Simulation summary

When Hf$_{4}$Ru$_{3}$Pd (Pmmm) is calculated with DFT-r2SCAN, the optical reflectivity R at 450 nm is 42 %, the optical reflectivity R at 550 nm is 46 %, the optical reflectivity R at 633 nm is 47 % and the optical reflectivity R at 650 nm is 48 %.

We ran DFT-r2SCAN on TbCo₆Ge₆ (terbium cobalt germanide) (P6/mmm, #191) and found that its optical reflectivity R at 450 nm is 47 %, its optical reflectivity R at 550 nm is 47 %, its optical reflectivity R at 633 nm is 47 % and its optical reflectivity R at 650 nm is 46 %.

When Zr$_{3}$Zn$_{2}$Al (Cmmm) is calculated with DFT-r2SCAN, the optical reflectivity R at 450 nm is 56 %, the optical reflectivity R at 550 nm is 56 %, the optical reflectivity R at 633 nm is 57 % and the optical reflectivity R at 650 nm is 58 %.

We ran DFT-r2SCAN on Ca$_{2}$PdCu$_{4}$As$_{3}$ (P-4m2) and found that its optical reflectivity R at 450 nm is 37 %, its optical reflectivity R at 550 nm is 49 %, its optical reflectivity R at 633 nm is 47 % and its optical reflectivity R at 650 nm is 46 %.

When TiPtCuGa (F-43m) is calculated with DFT-r2SCAN, the optical reflectivity R at 450 nm is 43 %, the optical reflectivity R at 550 nm is 46 %, the optical reflectivity R at 633 nm is 49 % and the optical reflectivity R at 650 nm is 50 %.

We ran DFT-r2SCAN on LaRh$_{2}$SnGe (P4/nmm) and found that its optical reflectivity R at 450 nm is 44 %, its optical reflectivity R at 550 nm is 48 %, its optical reflectivity R at 633 nm is 53 % and its optical reflectivity R at 650 nm is 53 %.

When Ba$_{2}$Ag$_{5}$In$_{5}$ (Amm2) is calculated with DFT-r2SCAN, the optical reflectivity R at 450 nm is 61 %, the optical reflectivity R at 550 nm is 58 %, the optical reflectivity R at 633 nm is 61 % and the optical reflectivity R at 650 nm is 62 %.

When MgTiIrPt (I-4m2) is calculated with DFT-r2SCAN, the optical reflectivity R at 450 nm is 51 %, the optical reflectivity R at 550 nm is 53 %, the optical reflectivity R at 633 nm is 53 % and the optical reflectivity R at 650 nm is 54 %.

We ran DFT-r2SCAN on ZrPt$_{2}$Al$_{4}$ (Pnma) and found that its optical reflectivity R at 450 nm is 49 %, its optical reflectivity R at 550 nm is 50 %, its optical reflectivity R at 633 nm is 50 % and its optical reflectivity R at 650 nm is 51 %.

When ErPtZn (Pnma) is calculated with DFT-r2SCAN, the optical reflectivity R at 450 nm is 49 %, the optical reflectivity R at 550 nm is 51 %, the optical reflectivity R at 633 nm is 56 % and the optical reflectivity R at 650 nm is 59 %.

When Ba$_{2}$LaAl$_{2}$P$_{4}$ (C2/m) is calculated with r²SCAN+rVV10, the optical reflectivity R at 450 nm is 32 %, the optical reflectivity R at 550 nm is 30 %, the optical reflectivity R at 633 nm is 28 % and the optical reflectivity R at 650 nm is 27 %.

We ran DFT-r2SCAN on Zr$_{2}$TaMo (P4mm) and found that its optical reflectivity R at 450 nm is 54 %, its optical reflectivity R at 550 nm is 56 %, its optical reflectivity R at 633 nm is 56 % and its optical reflectivity R at 650 nm is 55 %.

When Ca5PdAg2 (Pbam) is calculated with DFT-r2SCAN, the optical reflectivity R at 450 nm is 57 %, the optical reflectivity R at 550 nm is 66 %, the optical reflectivity R at 633 nm is 72 % and the optical reflectivity R at 650 nm is 72 %.

When ScGeSi (Cmcm) is calculated with DFT-r2SCAN, the optical reflectivity R at 450 nm is 54 %, the optical reflectivity R at 550 nm is 53 %, the optical reflectivity R at 633 nm is 57 % and the optical reflectivity R at 650 nm is 58 %.

We ran r²SCAN+rVV10 on Ba$_{2}$AuP$_{2}$ (C2/m) and found that its optical reflectivity R at 450 nm is 39 %, its optical reflectivity R at 550 nm is 36 %, its optical reflectivity R at 633 nm is 37 % and its optical reflectivity R at 650 nm is 37 %.

When NbRhPt$_{2}$ (P4/mmm) is calculated with DFT-r2SCAN, the optical reflectivity R at 450 nm is 62 %, the optical reflectivity R at 550 nm is 61 %, the optical reflectivity R at 633 nm is 62 % and the optical reflectivity R at 650 nm is 63 %.

We ran DFT-r2SCAN on MgZr$_{6}$In (Pm-3) and found that its optical reflectivity R at 450 nm is 63 %, its optical reflectivity R at 550 nm is 63 %, its optical reflectivity R at 633 nm is 65 % and its optical reflectivity R at 650 nm is 66 %.

We ran r²SCAN+rVV10 on La$_{5}$Sn$_{2}$N$_{2}$ (P4/mmm) and found that its optical reflectivity R at 450 nm is 42 %, its optical reflectivity R at 550 nm is 44 %, its optical reflectivity R at 633 nm is 42 % and its optical reflectivity R at 650 nm is 42 %.

We ran DFT-r2SCAN on La$_{3}$RhGa$_{3}$Sn$_{2}$ (P-62m) and found that its optical reflectivity R at 450 nm is 51 %, its optical reflectivity R at 550 nm is 48 %, its optical reflectivity R at 633 nm is 53 % and its optical reflectivity R at 650 nm is 54 %.

When SrAg$_{3}$Al (Cmcm) is calculated with DFT-r2SCAN, the optical reflectivity R at 450 nm is 62 %, the optical reflectivity R at 550 nm is 70 %, the optical reflectivity R at 633 nm is 71 % and the optical reflectivity R at 650 nm is 71 %.

We ran DFT-r2SCAN on HfNb2Al (P21/m) and found that its optical reflectivity R at 450 nm is 49 %, its optical reflectivity R at 550 nm is 60 %, its optical reflectivity R at 633 nm is 60 % and its optical reflectivity R at 650 nm is 60 %.

We ran DFT-r2SCAN on RhIrGe$_{4}$ (C2/c) and found that its optical reflectivity R at 450 nm is 47 %, its optical reflectivity R at 550 nm is 54 %, its optical reflectivity R at 633 nm is 63 % and its optical reflectivity R at 650 nm is 64 %.

When ZnIn$_{4}$Ga$_{5}$ (C2) is calculated with DFT-r2SCAN, the optical reflectivity R at 450 nm is 87 %, the optical reflectivity R at 550 nm is 87 %, the optical reflectivity R at 633 nm is 87 % and the optical reflectivity R at 650 nm is 87 %.

We ran DFT-r2SCAN on Sr$_{2}$PdAu$_{3}$Ge$_{4}$ (P-4m2) and found that its optical reflectivity R at 450 nm is 41 %, its optical reflectivity R at 550 nm is 53 %, its optical reflectivity R at 633 nm is 63 % and its optical reflectivity R at 650 nm is 65 %.